{"formula": "Au2Ga3Al", "sg": "P-4m2", "xc": "r2SCAN meta-GGA", "Au–Al nearest-neighbor distance [Å]": 2.60, "Au–Ga nearest-neighbor distance [Å]": 2.60}
{"formula": "Ti2NbFe3", "sg": "P4/mmm, No. 123", "xc": "r2SCAN meta-GGA", "Ti–Fe nearest-neighbor distance [Å]": 2.61, "Nb–Fe nearest-neighbor distance [Å]": 2.64}
{"formula": "K2NaLaBr6", "sg": "P21/c, No. 14", "xc": "r2SCAN+rVV10", "energy separation between the two highest valence bands [eV]": 0.00}
{"formula": "MgNi2Ga2", "sg": "P4/mbm", "xc": "r2SCAN meta-GGA", "Ni–Ga nearest-neighbor distance [Å]": 2.43, "Mg–Ga nearest-neighbor distance [Å]": 2.72}
{"formula": "Hf3PdPt2ZnIn2", "sg": "Amm2, No. 38", "xc": "r2SCAN meta-GGA", "electronic density of states at the Fermi level N(E_F) [per eV per atom]": 0.23}
{"formula": "V2Mn2Ga", "sg": "I4mm, No. 107", "xc": "r2SCAN meta-GGA", "resistivity–mean free path product along the worst axis [×10⁻¹⁶ Ω m²]": 483, "degree of spin polarization of the current [%]": 95}
{"formula": "Na2YMoO4(PO4)", "sg": "Ibca", "xc": "r2SCAN meta-GGA", "O 2p orbital occupancy per atom": 4.9, "barycentre of the filled part of the O 2p band referenced to the valence band edge E_v [eV]": -1.84}
{"formula": "YbFe4Ge2", "sg": "P42/mnm, No. 136", "xc": "r2SCAN meta-GGA", "avg. Bader vol. (Yb) [Å³]": 15.6, "avg. Bader vol. (Fe) [Å³]": 13.2, "avg. Bader vol. (Ge) [Å³]": 18.9}
{"formula": "ScIrZn2", "sg": "Pmmn", "xc": "r2SCAN meta-GGA", "resistivity–mean free path product along the worst axis [×10⁻¹⁶ Ω m²]": 16.9}
{"formula": "RbPO3", "sg": "Pnma, No. 62", "xc": "r2SCAN meta-GGA", "P–O nearest-neighbor distance [Å]": 1.49, "Rb–O nearest-neighbor distance [Å]": 2.87}
{"formula": "Cs2Ca2US6", "sg": "C2/m, No. 12", "xc": "r2SCAN+rVV10", "Cs 5p orbital occupancy per atom": 6.0, "barycentre of the filled part of the Cs 5p band referenced to the valence band edge E_v [eV]": -7.64, "U 6d orbital occupancy per atom": 2.9, "U 5f orbital occupancy per atom": 2.7, "barycentre of the filled part of the U 5f band referenced to the valence band edge E_v [eV]": -0.88, "S 3p orbital occupancy per atom": 4.8}
{"formula": "NaMo2O2(PO4)(P2O7)", "sg": "P21/c", "xc": "r2SCAN+U", "P–O nearest-neighbor distance [Å]": 1.50, "Mo–O nearest-neighbor distance [Å]": 1.67, "Na–O nearest-neighbor distance [Å]": 2.35}
{"formula": "C6H16BrN", "sg": "P21, No. 4", "xc": "r2SCAN+rVV10", "Br 4p orbital occupancy per atom": 5.7, "barycentre of the filled part of the Br 4p band referenced to the valence band edge E_v [eV]": -0.17}
{"formula": "Mn3O2F4", "sg": "P21/c, No. 14", "xc": "HSE06 hybrid DFT", "largest unsigned sphere-projected magnetic moment among manganese sites [Bohr magnetons]": 4.09}
{"formula": "RbYHgTe3", "sg": "Cmcm, No. 63", "xc": "r2SCAN+rVV10", "V_zz(Rb) [×10²¹ V/m²]": -0.48, "η of the EFG at Rb": 0.81, "Rb quadrupolar coupling constant C_Q (absolute value) [MHz]": 1.54, "maximum rubidium nuclear quadrupole resonance (NQR) frequency [MHz]": 0.850, "V_zz(Y) [×10²¹ V/m²]": 4.13, "η of the EFG at Y": 0.26}
{"formula": "Ba3ZrV2O9", "sg": "C2, No. 5", "xc": "r2SCAN+U", "net magnetic moment μ [μ_B/atom]": 0.00}